Computed values

Q: What does r2SCAN+rVV10 shifted to the HSE06 gap give for NH₄AgWS₄ (#82)?
A: The n∞ is 2.42, the electronic dielectric constant is 5.87, the n at 589 nm is 2.68, the optical birefringence (λ → ∞) is 0.087, the birefringence at 589 nm is 0.070 and the threshold energy for direct absorption of 1 per micrometer is 2.77 eV.

Task: estimate the DFT-r2SCAN result for Ca₂Pd₁₇ (#166).
Answer: orbital-resolved DOS at EF for Ca 3d (eV⁻¹ per Ca atom) 0.10 and orbital-resolved DOS at EF for Pd 4d (eV⁻¹ per Pd atom) 1.16

Q: What does DFT-r2SCAN give for La₅Pb₃I (#193)?
A: The bulk modulus is 50 GPa.

Q: What does DFT-r2SCAN give for YMn2Si2C (P4/mmm)?
A: The CIELAB lightness L* is 75, the color coordinate a* is 2, the CIELAB b* is 2 and the C* (CIELAB color) is 3.

Task: estimate the DFT-r2SCAN result for DyPt₂Ge₂ (#139).
Answer: electric field gradient Vzz at Ge 2.97 ×10²¹ V/m², asymmetry parameter of the electric field gradient at Ge 0.00, absolute value of eQV_zz/h at the germanium nucleus 14.1 MHz and Ge NQR frequency ν_NQR (highest line) 2.34 MHz

Task: estimate the r2SCAN shifted to the HSE06 gap result for K₄CaF₆ (#167).
Answer: threshold energy for direct absorption of 1 per micrometer 8.42 eV, calculated onset–gap separation (E_onset − E_gap) 0.02 eV, threshold energy for direct absorption of 10 per micrometer 9.27 eV, absorption coefficient at 589 nm from direct transitions 0.00 per μm and ideal solar cell efficiency η (thickness L = 0.5 μm, direct absorption) 0.0 %

Task: estimate the r2SCAN+U result for NaNpP₂O₇ (#5).
Answer: Np 6d orbital occupancy per atom 1.1, occupied Np 6d band center relative to the valence band maximum -6.24 eV, Np 5f orbital occupancy per atom 4.2, occupied Np 5f band center relative to the valence band maximum -0.19 eV, P 3p orbital occupancy per atom 0.9 and occupied P 3p band center relative to the valence band maximum -7.51 eV

Q: What does DFT-r2SCAN give for UOs₂Si₂ (#139)?
A: The unscreened Drude ħω_p is 2.99 eV, the lowest plasmon energy ħω_pl is 18.65 eV, the total solar absorptance of an opaque surface is 49 %, the visible transmittance T_vis at a film thickness of 10 nm is 29 % and the absorptive part ε2 of the interband dielectric function averaged from 800 to 2500 nm is 29.